At the RPBE//rev-vdW-DF2 level, the reaction Ru(dmbd)(CO)3* + O* → Ru(CH3C(CH)C(CH2)CH3)(CO)3* + OH* on Ru(0001) (dmbd: 2,3-dimethylbutadiene) (remark: a ligand is bound by another atom than usual) shows an Ea relative to separately adsorbed reactants of 1.68 eV.

At the optB88-vdW//rev-vdW-DF2 level, the reaction TaCl* + H* → Ta* + HCl* on N-terminated ε-TaN(10-11) (remark: the same calculation in rev-vdW-DF2 missed its lab check; freeing the products takes more than this barrier; only an estimate, as no saddle converged; a reactant or product has no intact minimum) shows an Ea relative to separately adsorbed reactants of 3.66 eV.

At the r²SCAN+rVV10//rev-vdW-DF2 level, the surface step Ir(CH2CHCH2)* + O* → Ir* + CH2CH(CH2)O* on the Ir(211) surface (remark: the same calculation in rev-vdW-DF2 missed its lab check; the saddle is only one stage's, and another may be higher; DFT didn't follow the whole path) shows an Ea relative to separately adsorbed reactants of 2.60 eV.

At the optB88-vdW//rev-vdW-DF2 level, the reaction MoH2Cp2* + H* → MoHCp2* + H2* on Mo(111) (remark: the same calculation in rev-vdW-DF2 missed its lab check; the barrier may be far too high, as the path may not begin at the reactant's lowest pose) shows an Ea relative to separately adsorbed reactants of 1.29 eV.